DFT results

Crystal  Space group  Case  Functional  Remark  Defect formation energy [eV]
BiNaF2Br2  #99  neutral sodium vacancy, in-plane strain: +2% biaxial, plane: (001), cell size: 24 atoms, μi = μi(pure element)  LDA  doubtful: it includes the strain energy of another functional's geometry  4.8
ordered Sc0.75In0.25N  #166  neutral scandium vacancy (site 2 of 2), 32-atom host supercell, chemical potentials taken from the elemental phases  PBE  doubtful: it includes the strain energy of another functional's geometry  9.5